DFT results

PBEsol on r²SCAN geometries gives Mo<sub>i</sub> diffusion in hexagonal titanium diboride (TiB<sub>2</sub>) (P6/mmm) (remark: not checked against measurements) a migration barrier (within the (001) plane) of 1.14 eV, a migration barrier (in all three dimensions) of 2.06 eV, an energy of the true interstitial above the lowest form, where it takes a host atom's site of 0.38 eV and a migration barrier as a true interstitial, never resting on a host atom's site of 0.76 eV.
r²SCAN on r²SCAN+rVV10 geometries predicts that a Cl atom (in Cl3Si; bonded to Si, and to Rh of the surface; one of 2 alike) of reacted SiCl4 (split into Cl3Si (on Rh) and Cl (on Rh)) on bare Rh(111) (coverage 1.01 per nm²) (remark: other products may be lower) has a Bader charge of Cl (ground state) of -0.66 e, a Bader charge of Cl (with the core hole, counting its charge) of -0.08 e and an adsorbate's gain of Bader electrons with the core hole (which overstates the charge transfer) of 0.71.
B2GP-PLYP-D3(BJ)//ωB97X-D3(BJ) gives the reaction Nb(NH<sub>2</sub>)<sub>5</sub>(g) + e⁻ → Nb(NH<sub>2</sub>)<sub>4</sub>⁺(g) + NH<sub>2</sub>⁻(g) + e⁻ (remark: not checked against measurements) a thermochemical threshold energy at 0 K of 7.75 eV.
PBEsol ΔSCF on r²SCAN geometries predicts that an O atom (bonded to 2 Si at 1.70 Å and 1 Ta at 2.72 Å; 2.6 Å into the amorphous SiO2 from the electrode's outer plane) in a stack of sandwich of non-crystalline SiO<sub>2</sub> between TaN(001) slabs (oxygen content raised by 4.0 atoms per nm²) (remark: atoms' shifts narrowly missed their lab check; one small model of the interface; the oxide's binding energies are probably too high) has a core-level O 1s binding energy (from the Fermi level, calibrated to one measured line) of 532.75 eV.
r2SCAN meta-GGA predicts that Bi on Si's site in beta-Si3N4 (P63/m) (net spin 0 μB at charge -1 and 1 μB at charge -2) (remark: it has rearranged away from the named sites; such barriers missed their lab check, and real ones can be far lower) has a classical capture barrier from the configuration-coordinate curves (electron capture at charge -1) of 0.01 eV and a Marcus capture barrier (electron capture at charge -1) of 0.01 eV.
r²SCAN+rVV10 gives TiO<sub>2</sub> (anatase, 12 f.u.) with 1 of the Ti sites occupied by Be and 1 of the O sites vacant (stress-free Cm structure, most stable atomic arrangement found) (remark: not checked against measurements) a share of O in the valence band edge of 0.96, a share of Ti in the conduction band edge of 0.95 and a share of O in the conduction band edge of 0.05.
HSE06 ΔSCF on r²SCAN+rVV10 geometries gives a Br atom (bonded to Ti; one of 4 alike) of gaseous titanium tetrabromide (TiBr4) (isolated-molecule calculation) a core-level Br 3d5/2 binding energy (from the vacuum level, calibrated to one measured line) of 76.08 eV and a core-level Br 3d5/2 binding-energy shift (relative to Br bonded to H in gaseous HBr) of -1.28 eV.
rev-vdW-DF2 predicts that Ni(CH3)Cl adsorbed on Al/Ni-terminated NiAl(110) has a Ni-Cl bond length within the adsorbate of 2.18 Å.
harmonic transition-state theory on rev-vdW-DF2 gives HCHO* → CH<sub>2</sub>* + O* on the Al-terminated RuAl(100) surface (remark: this method missed its lab check on barriers) a log10 of the forward rate constant in s⁻¹ (200 °C) of 4.6, a log10 of the forward rate constant in s⁻¹ (300 °C) of 6.1, a log10 of the forward rate constant in s⁻¹ (400 °C) of 7.2, a log10 of the backward rate constant in s⁻¹ (300 °C, per site at unit coverages) of 1.4 and a log10 of the reaction probability per collision from the gas (300 °C) of 0.0.
r2SCAN meta-GGA gives InP:Mg (F-43m, [Mg] = 1.2×10²¹ cm⁻³, 6.25% of the In sublattice) (neutral dopant in a periodic supercell, lattice parameters fixed at undoped r2SCAN+rVV10 values, -43m site symmetry) (remark: not checked against measurements) a mean nearest-neighbor distance of Mg of 2.518 Å, a displacement of Mg from the lattice site of 0.00 Å and a mean nearest-neighbor distance of the replaced atom in the undoped host of 2.549 Å.
rev-vdW-DF2 predicts that dissociation of adsorbed CN into adsorbed C and N atoms on the Co/Si-terminated CoSi(100) surface has a C-N distance in the transition state (breaking bond) of 2.03 Å, a magnitude of the transition state's imaginary frequency (rigid slab) of 361 cm-1, a net Bader charge on the adsorbate in the transition state of -2.37 e and a zero-point correction to the forward barrier of -0.07 eV.
r²SCAN+rVV10 gives one Pt atom on free-standing monolayer 1H-MoTe2 with O in place of one Te of the upper face (remark: this method missed its lab check) a binding energy (at its deepest site, against the free atom, positive if bound) of 3.96 eV, an energy relative to the free atom (at the transition state for passing through) of -2.85 eV, an energy relative to bulk Pt (at its deepest site) of 2.15 eV, an energy relative to bulk Pt (at the transition state for passing through) of 3.26 eV, an energy relative to an adatom on the pristine sheet (at its deepest site) of -0.33 eV and an energy relative to an adatom on the pristine sheet (at the transition state for passing through) of 0.78 eV.
r2SCAN meta-GGA gives an O atom (bonded to 3 In; 3.88 Å from the defect) at interstitial H (charge -1; as H on metal; nearest metals In at 1.9 Å, In at 1.9 Å, Zn at 2.8 Å, Zn at 2.9 Å and In at 3.1 Å) in a-InZnO (In:Zn = 5:1) (remark: such values missed their lab check; a learned potential made the glass; usually not the lowest form at this charge; includes a lasting rearrangement of the glass) a quadrupole coupling C_Q of ¹⁷O of 5.61 MHz and a field-gradient asymmetry η of 0.30.
transition-state theory on r²SCAN+rVV10 gives the reaction Si-O + NH3 → Si-NH2 + H-O of one molecule with one Si-O bond in amorphous SiO2 (at one 1.61 Å bond picked as typical, with the attacked Si bonded to 4 O, and the leaving O to 2 Si at an angle of 158° to the bond) (remark: not checked against measurements; a learned potential made the glass; other bonds change too; includes the molecule's move from another atom, where it may react more easily; no tunnelling or back reaction) a log10 of the prefactor in s⁻¹ (including the zero-point term, 25 °C) of 14.9, a log10 of the rate constant in s⁻¹ (once the molecule is beside the bond, 400 °C) of -3.8, a log10 of the prefactor in s⁻¹ (including the zero-point term, 400 °C) of 13.7, a log10 of the rate constant in s⁻¹ (once the molecule is beside the bond, 900 °C) of 3.4 and a log10 of the prefactor in s⁻¹ (including the zero-point term, 900 °C) of 13.4.
GGA-PBEsol predicts that layered hexagonal AlN alloyed with In (25% of the cation sublattice), flat layers imposed (fully relaxed, single Al<sub>36</sub>In<sub>12</sub>N<sub>48</sub> SQS) (remark: not checked against measurements) has an energy relative to the wurtzite phase of 300.3 meV per formula unit.
B3LYP-D4/C-PCM with no outer waters gives the aqueous species CdCl(H<sub>2</sub>O)<sub>5</sub>⁺ (oct., spin mult. 1) a bond length from Cd to Cl of 2.485 Å, a shortest bond length from Cd to water of 2.375 Å and a longest bond length from Cd to water of 2.391 Å.
PBE0-D3(BJ) predicts that the gas-phase reaction Hf(OMe)4 + H2O → Hf(OH)(OMe)3 + MeOH has a magnitude of the transition state's imaginary frequency of 786 cm-1, a O-H distance in the transition state (breaking bond) of 1.210 Å, a Hf-O distance in the transition state (breaking bond) of 2.162 Å, a O-H distance in the transition state (forming bond) of 1.190 Å and a Hf-O distance in the transition state (forming bond) of 2.206 Å.
RPBE//rev-vdW-DF2 predicts that SiH<sub>2</sub>Cl<sub>2</sub>* → SiHCl<sub>2</sub>* + H* on the Si-terminated CoSi<sub>2</sub>(111) surface (remark: the saddle is mainly another motion than the bond's breaking; the reactant is unbound in this method, so this means little) has an activation barrier from the adsorbed reactant of 0.36 eV.
RPBE//r²SCAN+rVV10 predicts that the reaction CH3* + H* → CH4(g) (recombinative desorption) at the two atoms of one dimer (Si-CH3 and Ge-H) on otherwise Cl-covered Si(001)-2×1 (2.36 nm² cell) (remark: r2SCAN+rVV10 missed its lab check on barriers; a higher saddle may lie on the way; other bonds change too; the surface rearranged as it relaxed) has an activation barrier of 2.26 eV and a reverse barrier (from the adsorbed products) of 1.14 eV.
ωB97M-V predicts that the gas-phase reaction Mo(NMe2)6 → MoH(NMe2)5 + MeN=CH2 (remark: not checked against measurements) has an activation enthalpy at 298 K (one step) of 223.0 kJ/mol, a Gibbs energy of activation at 298 K and 1 bar (one step) of 225 kJ/mol, a Gibbs energy of activation at 500 K and 1 bar (one step) of 225 kJ/mol, a Gibbs energy of activation at 700 K and 1 bar (one step) of 225 kJ/mol and an activation entropy at 298 K and 1 bar (one step) of -6 J/(mol K).
GGA-PBEsol gives Pb at the Σ7 (321)[-111] symmetric tilt grain boundary in fcc Al (one solute atom per 1.19 nm²) (remark: the same calculation in r2SCAN missed its lab check) a segregation energy from a substitutional site in bulk Al (negative if bound) (most stable site) of -0.98 eV.
r²SCAN+rVV10 predicts that an O atom (in CO; bonded to C) of the adsorbed product of the step Ni(CO)4 → Ni(CO)3* + CO* on uncovered (0001) face of ruthenium (surface concentration Γ = 0.99 nm⁻²) (remark: the product may have lower forms) has a bond length O-C of 1.15 Å and a height above the adsorbate-free surface's top heavy atom of 3.2 Å.
ωB97X-D3(BJ) predicts that the metathesis reaction Ti(CH<sub>3</sub>)Cl<sub>3</sub> + AlH<sub>3</sub> → TiHCl<sub>3</sub> + AlH<sub>2</sub>(CH<sub>3</sub>) in the gas phase has a transition-state entropy at 298 K and 1 bar (relative to the separated reactants, singlet path, step 2 of 2) of -158.6 J/(mol K) and a zero-point contribution to the transition-state enthalpy (relative to the separated reactants, singlet path, step 2 of 2) of 14.9 kJ/mol.
r²SCAN+rVV10 gives bis(cyclopentadienyl)ruthenium adsorbed on a full inhibitor layer of acetic acid (bound by AcOH → C2H3O2* + ½ H2; 5.6 per nm²), less one molecule per cell, on bare TiN(100) (1.78 nm² cell) a shortest distance from the molecule's C to the surface's Ti of 3.13 Å, a height of the precursor's Ru above the undisturbed layer's top heavy atom of 0.8 Å and a net Bader charge of the adsorbed molecule of 0.01 e.
PBEsol ΔSCF on r²SCAN+rVV10 geometries gives a surface Cu atom (bonded to 9 Cu, and to N of the adsorbate; 0.1 Å above the adsorbate-free surface's top heavy atom) beside intact adsorbed NH3 on uncovered (111) face of copper (surface concentration Γ = 1.14 nm⁻²) a core-level Cu 2p3/2 binding energy (from the Fermi level, calibrated to one measured line) of 932.55 eV and a core-level Cu 2p3/2 binding-energy shift (relative to the substrate's own line) of -0.27 eV.
harmonic transition-state theory on r²SCAN+rVV10//rev-vdW-DF2 gives CH<sub>2</sub>CCH<sub>2</sub>(ads) → CH<sub>2</sub>C(ads) + CH<sub>2</sub>(ads) on δ-Ni<sub>2</sub>Si(100) with Ni termination, axes b < a < c (remark: the same calculation in rev-vdW-DF2 missed its lab check on barriers) a log10 of the forward rate constant in s⁻¹ (200 °C) of 2.4, a log10 of the forward rate constant in s⁻¹ (300 °C) of 4.2, a log10 of the forward rate constant in s⁻¹ (400 °C) of 5.4, a log10 of the backward rate constant in s⁻¹ (300 °C, per site at unit coverages) of 6.0 and a log10 of the reaction probability per collision from the gas (300 °C) of 0.0.
r²SCAN on r²SCAN+rVV10 geometries gives one Kr atom in borophosphosilicate glass with a 3:2:14 molar ratio of boron to phosphorus to silicon (model composition Si<sub>28</sub>B<sub>6</sub>P<sub>4</sub>O<sub>75</sub>) (site of lowest insertion energy in one supercell, nearest atom of the unperturbed glass 3.06 Å from its center, tightest contact Kr–O 3.18 Å) (remark: not checked against measurements; the glass is a bond-switching model) a solution energy (from the free gas, negative if bound) of -0.02 eV.
PBEsol with a finer k-mesh on r²SCAN+rVV10 geometries gives a capacitor at V = 0 (film: wurtzite GaN (0001), both electrodes: TaC (111) with Ta termination) (thickness 8 cation planes, NaCl-type TaC strained to the film, monodomain) (remark: the same calculation in r2SCAN+rVV10 missed its lab check; an interface reacted; a band edge is near the Fermi level in r2SCAN+rVV10, so carriers may spill into the film; includes any change in the interface's bonding) a change in the electron barrier on polarization switching (pointing away from the electrode minus toward it) of 0.42 eV.
DFT-LDA gives BaTiO<sub>3</sub> (perovskite, 8 f.u. cell, 4 Ca in place of Ba) (one SQS supercell at zero stress, Pmm2 symmetry, a<sub>pc</sub> ≤ b<sub>pc</sub> ≤ c<sub>pc</sub>) (remark: not checked against measurements; the perovskite cell's tilts and polarity may come from its cation order) a mean bond angle at the anions that join octahedra of 164.5 degrees.
r2SCAN meta-GGA predicts that Sn replacing In near the interface of an amorphous HfO<sub>2</sub> layer on amorphous In<sub>3</sub>GaZn<sub>2</sub>O<sub>8</sub> (in the amorphous In<sub>3</sub>GaZn<sub>2</sub>O<sub>8</sub>, 3.1 Å away from interface 1) (remark: one site in one model; shallow levels aren't counted) has a stable charge across the gap of amorphous In3GaZn2O8 of 1 e.
optB88-vdW//rev-vdW-DF2 gives SiCl<sub>3</sub>CH<sub>3</sub>* → CH<sub>3</sub>* + SiCl<sub>3</sub>* on Si-terminated TaSi<sub>2</sub>(10-12) (remark: the same calculation in rev-vdW-DF2 missed its lab check) an activation barrier from the adsorbed reactant of 1.68 eV and an energy of the transition state relative to the gas-phase reactant of 1.13 eV.
PW6B95-D3(BJ)//ωB97X-D3(BJ) predicts that the gas-phase protolysis Ru(EtCp)(dmpd) + HCl → Ru(dmpd)Cl + EtCpH (EtCpH: 1-ethylcyclopentadiene, dmpd: 2,4-dimethylpentadienyl) (remark: the same calculation in ωB97M-V missed its lab check on activation energies; the saddle lies below the separated products) has an activation enthalpy at 298 K (from separated reactants, singlet path) of 103.7 kJ/mol.